Computed values

Compound & Symmetry & Theory & Mean distance from Au to its 11 nearest neighbours [Å] \\
\hline
Zr$_{4}$AgAu$_{3}$Zn$_{4}$ & Imm2 & r²SCAN & 2.898 \\